Task: estimate the DFT-PBEsol result for La3GeS2 (space group C2/m) (C2/m order).
Answer: volume 26.3 Å³/atom

Q: What does DFT-PBEsol give for rhombohedral thallium hexafluoroantimonate (space group R-3, no. 148)?
A: The computed smallest direct gap is 4.459 eV.

Q: What does DFT-PBEsol give for tetragonal Na2SnBrI3 (space group I4mm, no. 107) (at 6 gigapascals) (remark: doubtful: the k-mesh, or the interpolation on it, may be too coarse)?
A: The computed smallest direct gap is 0.682 eV.

Task: estimate the hybrid DFT (HSE06) result for NiTeBr (space group R3m).
Answer: computed band gap 0.00 eV

Q: What does HSE12s give for hexagonal Mo4HfSiN2 (space group P-6m2, no. 187)?
A: The computed band gap is 0.00 eV.

Task: estimate the PET-MAD-S 1.6 (machine-learned potential) result for monoclinic ordered In1.5Ga2.5C3 (space group Pm, no. 6) (remark: without LO-TO splitting).
Answer: highest zone-center phonon 725 cm-1

Q: What does hybrid DFT (HSE06) give for cubic TiCo (space group Pm-3m, no. 221)?
A: The density of states within about 0.2 eV of the Fermi level is 0.296 states/eV per atom, the spin polarisation near the Fermi level is 60.02 % and the largest spin moment on one atom is 1.598 μB.

Q: What does DFT (r2SCAN) give for cubic tantalum disulfide (space group Pa-3, no. 205)?
A: The density of states within about 0.4 eV of the Fermi level is 0.815 states/eV per atom.

Task: estimate the mBEEF result for AuCoS2 (space group R-3m).
Answer: computed smallest direct gap 1.859 eV

Q: What does hybrid DFT (HSE06) give for LaV2O6 (space group C2/m)?
A: The largest spin moment on one atom is 0.568 μB.

Q: What does WC give for PdNi2Au2In (space group P3m1) (remark: doubtful: the cells may differ in a second way, such as a distortion that only some of them made, so their differences needn't come from the stated change)?
A: The density of states within about 0.2 eV of the Fermi level is 0.663 states/eV per atom.

Task: estimate the DFT-PBEsol result for Ga2STe2 (space group Imm2) (+1.5% biaxial strain in the (100) plane).
Answer: hole mass (harmonic mean over directions) 0.357 m_e, energy relative to the unstrained cell 2.365 meV/atom and mean in-plane stress, positive in tension 0.996 GPa